reaction H2O* + O* → 2 OH* on Al/Cu-terminated θ-CuAl2(101) / RPBE//rev-vdW-DF2 (remark: not checked against measurements) / reaction energy at infinite separation of the adsorbed species: -0.45 eV
short-circuited Mo(110)/Hf₀.₅Zr₀.₅O₂(001)/Mo(110) capacitor with a polar Pca2_1 film, 8 cation planes thick, ordered alloy, bcc Mo strained to fit the film, abrupt single-domain model, polarization counted from cubic fluorite, with Sr in place of all the outermost cations and 1 O removed for each outermost cation at its top interface, polarized away from the top interface / TASK on r2SCAN+rVV10 geometries (remark: not checked against measurements) / Δ(E_CBM − E_F) at the top interface relative to the stoichiometric termination: 0.65 eV
the sublimation Ir2(cod)2Cl2(s) → Ir2(cod)2Cl2(g), molecular crystal, space group Pbca, 8 formula units per primitive cell / r2SCAN+rVV10//rev-vdW-DF2 (remark: the same calculation in rev-vdW-DF2 missed its lab check on differences between like compounds) / ΔE_sub (static, no vibrations): 142.1 kJ/mol / estimated sublimation enthalpy ΔH_sub at 298 K (static ΔE_sub − 2RT): 137.1 kJ/mol
the aqueous cleavage of the Ge-O bond of Ge(GeH3)3-OGeH3 (a cluster model of germanium's native oxide) by acid hydrolysis with H3O⁺, 3 further explicit waters, etchant at 1 mol/L, associative path / ωB97M-V/C-PCM//B3LYP-D4 (remark: this method missed its lab check) / free energy of the pre-reaction complex with respect to the isolated reactants at 25 °C: 42.1 kJ/mol / free energy of the adduct intermediate relative to the isolated reactants at 25 °C: 27.6 kJ/mol / ΔG‡ of the second TS (Ge–O scission with H transfer, 25 °C) measured from the separated reactants: 34.9 kJ/mol / ΔG_PC relative to isolated reactants (T = 25 °C): 35.3 kJ/mol
A-type La₂O₃, strontium–fluorine defect pair (Sr_La–F_O), charge +1, spin 1/2, on the O site with 6 La at a mean 2.73 Å, about C1 symmetry, nucleus: La with 7 O at 2.31 to 2.81 Å, 2.81 Å from the atom with the most spin / r2SCAN on HSE06 geometries (remark: a lower, rearranged state exists) / Voronoi atomic spin population ρ: -0.003 electrons
TiN [Fm3̄m], ordered alloy formed by replacing 1 out of every 8 N atoms with B, neutral Ti8N7B cell of symmetry Fm-3m, in tension along [100], other stresses relaxed / r²SCAN / [010] lateral strain at a longitudinal tensile strain of 15%: -2.2 % / [010] lateral strain at a longitudinal tensile strain of 17.5%: -2.5 % / [010] lateral strain at a longitudinal tensile strain of 20%: -2.8 %
cyclo[C(CH₂)CHCHCHCH]* → cyclo[C(CH)CHCHCHCH]* + H* on Ir(100) / optB88-vdW//rev-vdW-DF2 (remark: not checked against measurements) / reaction energy at infinite separation of the adsorbed species: 0.23 eV
Mn at the Σ5 (001) twist grain boundary in bcc Mo, area per solute atom of 0.99 nm² / r²SCAN (remark: not checked against measurements) / free surface segregation energy E_seg (bulk Mo substitutional reference, most stable site on either fracture surface, exothermic negative): -1.18 eV
reaction (Cp)* → CHCHCHCHCH* on Al/Ru-terminated RuAl(110) / RPBE//rev-vdW-DF2 / forward activation barrier from the adsorbed reactant: 1.08 eV
amorphous 10:1:1 indium-gallium-zinc oxide, O atom (bonded to 3 In and 1 Zn; 2.80 Å from the defect) at an O vacancy holding one H (charge -1; as H on metal; the missing O was bonded to 4 In; nearest metals In at 2.0 Å, In at 2.5 Å, In at 2.5 Å, Ga at 2.7 Å and In at 3.2 Å) / LAK on r2SCAN geometries (remark: such values missed their lab check; a learned potential made the glass; it may ionize in a larger cell; metals trap two of the electrons, and in HSE06 such forms are almost never as stable as charge +1; includes a lasting rearrangement of the glass) / nuclear quadrupole coupling constant C_Q of ¹⁷O: -2.77 MHz
the reaction AlH3(N(CH3)3)* → AlH2(N(CH3)3)* + H* on Al/Ni-terminated NiAl(110) precovered with 1.2 iPr-amd per nm², 1.64 nm² cell, iPr-amd: N,N'-diisopropylacetamidinate / rev-vdW-DF2 (remark: this method missed its lab check on clean surfaces' barriers; the clean surface's cell may differ in width) / TS energy shift, covered minus clean surface, gas-referenced: 0.37 eV
Al₂O₃ on SiO₂ (both amorphous), Si atom (bonded to 1 H at 1.48 Å and 3 O at 1.58 to 1.66 Å; bonded to the added H; 0.2 Å into the amorphous Al2O3 from the interface) at an O vacancy with added 2 H (charge 0; 0.8 Å into the amorphous Al2O3 from the interface) in a stack / PBEsol ΔSCF on HSE06 geometries (remark: atoms' shifts narrowly missed their lab check; one small model of the interface; the frozen core made Si's shifts 12% too large in test molecules) / E_B(Si 2p, with defect) − E_B(Si 2p, same atom without defect): 0.19 eV / Si 2p ΔBE, initial-state part (with defect minus without, same atom): 0.37 eV / final-state component of the Si 2p CLS vs. the same atom in the defect-free cell: -0.18 eV